Calculated properties

ruthenium (P6<sub>3</sub>/mmc), foreign W atom on the (0001) crystal face, close-packed A step with fourfold microfacet, stepped (01-19) without reconstruction (A and B steps alternate, average terrace width 10.5 Å), substitutional W_Ru in the topmost layer at the terrace center, 8.1 Å of step per W / PBEsol / local magnetic moment on W 0.0 μB